Computed values

| Compound | Space group | Case | Method | Remark | Result |
|---|---|---|---|---|---|
| CaGeO₃ wollastonite | - | bismuth on the germanium site (site 2 of 3), 1/6 substitution | DFT-LDA | - | total spin magnetic moment of the cell 1 Bohr magnetons; maximum atom-resolved spin moment 0.395 Bohr magnetons |
| Fe7GaN2 | Fm-3m | neutral Fe vacancy (12-fold site), 40-atom cell | SCAN+rVV10 | doubtful | total spin magnetic moment of the cell 67 Bohr magnetons |